Computed values

compound  symmetry  system  method  remark  result  measured
tetragonal Ba3MoO3N2  #108  -  r²SCAN+rVV10  -  net moment 0.0 μB/atom  -
hexagonal Zr5Sn3B  #193  -  PBEsol, Reuss's bound at 300 K  -  Reuss bulk modulus at 300 K by PBEsol 116.9 GPa  -
triclinic NaSbBr2F2  #2  -  r²SCAN  -  net moment 0.0 μB/atom  -
Rb2C3O3  P-62m  -  r²SCAN  -  density 3.05 g/cm³; energy above competing phases 421 meV/atom; cohesive energy 5.10 eV/atom  -
orthorhombic CsGaSbBr7  #36  -  r²SCAN+rVV10  -  energy of formation -1.1 eV/atom  -
hexagonal PrRuRh2B2  #180  -  r²SCAN+rVV10  -  highest plasma frequency 5.06 eV; ratio of the highest to the middle plasma frequency 1.8  -
triclinic HgAlS2  #2  -  r²SCAN  -  electronic permittivity 6.04  -
monoclinic YHfTaO6  #7  -  a calculation of effective masses (r²SCAN on HSE06's structure, without spin-orbit coupling)  -  holes' distance to the next band at their edge 0.38 eV; electrons' least distance to the next band, among the states near their edge 0.15 eV; holes' least distance to the next band, among the states near their edge 0.24 eV; distance from the electrons' edge to the other spin's 0.00 eV; distance from the holes' edge to the other spin's 0.00 eV  -
monoclinic silver tetrachloroaurate (AgAuCl4)  #15  -  HSE  -  calculated least direct gap 1.98 eV  -
MoNiSi  Cmcm  -  r²SCAN, for the best-conducting or the mean polarisation  above a zero of ε1 at 0.64 eV that is too damped to count  energy of the lowest plasmon for the best-conducting or the mean polarisation 22.40 eV  -
rhombohedral HgSnF6  #148  -  r²SCAN with independent particles and HSE06's gap, at long wavelengths  -  long-wave birefringence by independent particles 0.012; long-wave refractive index by independent particles 1.54  -
orthorhombic SrCaZnBiAs  #36  -  HSE  -  volume 29 Å³/atom  -
tetragonal Ba2Ca2P2O  #139  -  r²SCAN+rVV10  -  energy of formation -1.9 eV/atom  -
trigonal Li2PbO2  #164  -  GGA-PBE  -  density 6.71 g/cm³; energy above competing phases 129 meV/atom; cohesive energy 3.90 eV/atom  -
orthorhombic Mg2Cu  #70  -  r²SCAN  -  density 3.50 g/cm³; energy above competing phases -32 meV/atom; cohesive energy 2.53 eV/atom; states at Fermi level 0.28 per eV per atom  -
CrB-type scandium monosilicide  -  -  r²SCAN  -  volume 18 Å³/atom  -
rhombohedral Mg2CdMoO6  #146  gap: HSE06, wavelength: 589, thickness: 500  r²SCAN with independent particles and HSE06's gap, where absorption reaches 1 per μm  by direct transitions alone, 0.11 eV above the indirect gap  photon energy at which absorption reaches 1 per μm 3.58 eV  -
rhombohedral potassium bromate (KBrO3)  #160  -  r²SCAN  -  density 3.27 g/cm³; energy above competing phases 195 meV/atom  density 3.25 g/cm³
anti-rutile dititanium nitride  -  -  r²SCAN  -  density 4.95 g/cm³; energy above competing phases -70 meV/atom; cohesive energy 6.18 eV/atom; states at Fermi level 0.45 per eV per atom  density 4.91 g/cm³ (X-ray density)
Lu2HfSe4  Cmmm  -  r²SCAN+rVV10  -  energy of formation -1.8 eV/atom  -
NaSnF3  R3c  -  PBEsol, for one domain at 0 K  -  size of the longitudinal piezoelectric coefficient d along c 22.5 pC/N  -
BaSrNp2N6  I222  -  r²SCAN  -  static permittivity 46  -
hexagonal WRe2Al  #194  -  r²SCAN  -  density 16.18 g/cm³; cohesive energy 6.53 eV/atom; states at Fermi level 0.749 per eV per atom  -
orthorhombic Li2V8Au3H7  #67  -  GGA-PBEsol  -  energy of formation -0.3 eV/atom  -
tetragonal Li3AlP2  #115  -  r²SCAN+rVV10  -  energy of formation -0.6 eV/atom  -
cubic Sr2HgSn  #225  -  PBE with spin-orbit coupling  -  inversion energy by PBE (negative if inverted) -0.04 eV  -
KTiO2F  Pmma  -  r²SCAN+rVV10  -  net moment 0.0 μB/atom  -
orthorhombic magnesium orthogermanate (Mg2GeO4)  #62  -  r²SCAN+rVV10  -  energy of formation -2.6 eV/atom  -
monoclinic CsCu3TiTe4  #11  temperature: 300  Boltzmann equation in PET-MAD, on a structure that the potential relaxed and DFT didn't  -  mean lattice thermal conductivity at 300 K by the Boltzmann equation in a learned potential 0.48 W/(m K); lattice thermal conductivity in its best direction at 300 K by the Boltzmann equation in a learned potential 0.71 W/(m K); lattice thermal conductivity in its worst direction at 300 K by the Boltzmann equation in a learned potential 0.24 W/(m K); ratio of the best direction's lattice thermal conductivity to the worst's at 300 K by the Boltzmann equation in a learned potential 2.91; mean lattice thermal conductivity with one isotope of each element at 300 K by the Boltzmann equation in a learned potential 0.49 W/(m K); mean width of the phonons, as a share of their frequency, at 300 K by the Boltzmann equation in a learned potential 5.3 %  -
β-lanthanum scandium borate  #155  -  HSE  -  calculated least direct gap 6.48 eV  -
TiCo2Ni  P4/mmm  -  r²SCAN, from the Fermi surface  -  mean plasma frequency 3.98 eV  -
orthorhombic metaboric acid (HBO2)  #31  -  r²SCAN  -  energy of formation -1.9 eV/atom  HBO2 (phase not stated): formation enthalpy -794.25 kJ/mol (298.15 K)